DFT results

With vdW-DF3-opt2, we obtain for LaNb₂Ru₃ (P4/mmm) (+1.6% isotropic strain within the (100) plane) a D(E) averaged from about 0.2 eV below to about 0.2 eV above EF of 0.703 states/eV per atom. With DFT (PBEsol), we obtain for ordered Al₀.₂₅In₀.₇₅P₀.₇₅Sb₀.₂₅ (Pm) (-1.2% [100] uniaxial strain) a calculated min. direct gap of 0.267 eV. With DFT (r2SCAN), we obtain for SrCaAl (P4/nmm) (in the SrCaZn lattice) (remark: without LO-TO splitting) a top zone-centre optical mode of 215 cm⁻¹. Calculations on V4WRu (Cmmm) (-3% biaxial strain in the (001) plane, other dimensions held) with PET-MAD-S 1.6 (machine-learned potential) yield a strain energy of 32.18 meV/atom and an average of the two in-plane principal stresses (tension taken as positive) of -13.23 GPa. Calculations on Ag₄SrP₂ (R3̄m) with HISS (remark: without LO-TO splitting) yield a top zone-centre optical mode of 242 cm⁻¹. With TASK, we obtain for AlGa₂SbO₇ (Cm) (remark: doubtful) a hole conductivity effective mass (directional harmonic mean) of 3.801 m_0. Calculations on Sn₁₁C (P3m1) with optB88-vdW yield a D(E) averaged from about 0.4 eV below to about 0.4 eV above EF of 0.249 states/eV per atom. With hybrid DFT (HSE06), we obtain for In₃GaNAs₃ (Amm2) a formation enthalpy of -0.02 eV/atom. Calculations on In₂Bi₂Se₅ (P3̄m1) (-3% isotropic strain within the (0001) plane) with SevenNet-0+D3(BJ) (machine-learned potential) yield a softest optical mode frequency at q = 0 (negative if unstable) of 21.17 cm⁻¹. With DFT (PBEsol), we obtain for germanium disulfide (GeS₂) (I4̄2d) (biaxially strained by +2.4% in the (110) plane, cell otherwise fixed) a strain energy of 4.632 meV/atom and an average of the two in-plane principal stresses (tension taken as positive) of 1.252 GPa. Calculations on V₃RuN (Pm3̄m) with DFT (r2SCAN) yield a D(E) averaged from about 0.2 eV below to about 0.2 eV above EF of 0.827 states/eV per atom. With DFT (r2SCAN), we obtain for aluminum monoxycarbide (Al₂CO) (R3̄m) (biaxially strained by +3% in the (112̄0) plane, cell otherwise fixed) a calculated bandgap energy of 0.84 eV. With hybrid DFT (HSE06), we obtain for Co₄Al₂InGe (Pmmm) a calculated bandgap energy of 0.00 eV. With hybrid DFT (HSE06), we obtain for SrGaTaSe₅ (C2/c) (remark: doubtful: the gap is so narrow that the bands may be inverted) a hole conductivity effective mass (directional harmonic mean) of 0.152 m_0. Calculations on InGa₃BP₅ (R3m) with DFT (r2SCAN) yield a formation enthalpy of -0.28 eV/atom. With DFT (r2SCAN), we obtain for ordered Sn₀.₂₅Ge₀.₇₅S₀.₅Se₀.₅ (R3m) (under an applied pressure of 1.5 GPa) a calculated bandgap energy of 0.32 eV. With PET-OMat-S (machine-learned potential), we obtain for ordered Ga₀.₄Al₀.₆P₀.₂As₀.₈ (R3m) an isotropic shear modulus μ (Hill approximation) of 40.90 GPa, a Hill-averaged Young's modulus of 101.9 GPa, an elastic stiffness constant C11 of 128.5 GPa, an elastic stiffness constant C12 of 40.17 GPa, an elastic stiffness constant C13 of 31.56 GPa and an elastic stiffness constant C33 of 136.8 GPa. Calculations on Sn4S2SeTe (C2/m) with DFT (r2SCAN) yield a formation enthalpy of -0.35 eV/atom. With MS2, we obtain for PdSn₂ (Fm3̄m) (remark: doubtful) a D(E) averaged from about 0.4 eV below to about 0.4 eV above EF of 0.367 states/eV per atom. Calculations on PbAt₂ (P6₃mc) with rVV10 yield an elastic stiffness constant C33 of 27.01 GPa, an elastic stiffness constant C44 of 8.48 GPa and a Poisson's ratio (Hill) of 0.320. Calculations on RbNa2As (Fm-3m) with hybrid DFT (HSE06) yield a cell volume per atom of 26.6 A^3/atom. With DFT (r2SCAN), we obtain for ordered MnS₀.₂₅Se₀.₇₅ (Cm) (remark: not the ground state) a ρ of 4.049 g/cm³, a mean nearest-neighbour distance of 2.503 Å, an a of 13.73 Å, a lattice parameter b of 4.137 Å, a c-axis lattice parameter of 7.168 Å and a conventional unit-cell parameter β of 100.1 degrees. Calculations on ordered Sr₀.₅Ca₀.₅O (I4₁/amd) with revTPSS yield a formation enthalpy of -2.86 eV/atom. With DFT-LDA, we obtain for Cr3Si (Pm-3n) (-2% biaxial strain in the (111) plane) a D(E) averaged from about 0.2 eV below to about 0.2 eV above EF of 0.655 states/eV per atom.